First-principles data

GaSb-I; GGA-PBEsol; theoretical Vickers hardness (Hv, empirical model): 4.605 GPa; speed of sound (longitudinal, polycrystalline): 4.050 km/s; transverse elastic wave velocity in the polycrystal: 2.341 km/s; elastic Debye temperature θD: 253.1 K [measured: Knoop hardness 448 kgf/mm² (single crystal), longitudinal speed of sound 4.3 km/s, transverse speed of sound 2.52 km/s, Debye temperature 274 K (zincblende, 200 K, calorimetric)]
ordered Mo0.5W0.5N (space group #187), P-6m2 order with 6% unlike pairs; r²SCAN; average volume per atom: 10.0 Å3/atom